DFT results

Compound & System & Method & Remark & Result \\
\hline
a free-standing (110) film of 6 cation layers cut from tetragonal (P42/nmc) HfO2 & indexed on a 3.6 × 3.6 × 5.2 Å cell, with 1 H2O taken up on each face per 26 Å² cell & r2SCAN+rVV10 & not checked against measurements; it may have no barrier to the lower form; sensitive to the arrangement of H; only metastable & interlayer separation Δz between cation planes 1 and 2 (plane 1 on the higher-vacuum-level side) 2.580 Å; interlayer separation Δz between cation planes 2 and 3 (plane 1 on the higher-vacuum-level side) 2.519 Å; interlayer separation Δz between cation planes 3 and 4 (plane 1 on the higher-vacuum-level side) 2.535 Å; interlayer separation Δz between cation planes 4 and 5 (plane 1 on the higher-vacuum-level side) 2.519 Å; interlayer separation Δz between cation planes 5 and 6 (plane 1 on the higher-vacuum-level side) 2.559 Å \\
free-standing (101) slab of polar orthorhombic (Pca21) ZrO$_2$ with 8 cation layers & polar axis along c, 4 H$_2$O adsorbed on each surface and 1 H⁺ transferred from the positive to the negative surface per 37 Å² cell & r2SCAN+rVV10 & not checked against measurements & cation-plane spacing d(1–2), numbered inwards from the face at the positive end of the polarisation 1.806 Å; cation-plane spacing d(2–3), numbered inwards from the face at the positive end of the polarisation 1.834 Å; cation-plane spacing d(3–4), numbered inwards from the face at the positive end of the polarisation 1.829 Å; cation-plane spacing d(4–5), numbered inwards from the face at the positive end of the polarisation 1.833 Å; cation-plane spacing d(5–6), numbered inwards from the face at the positive end of the polarisation 1.832 Å; cation-plane spacing d(6–7), numbered inwards from the face at the positive end of the polarisation 1.829 Å \\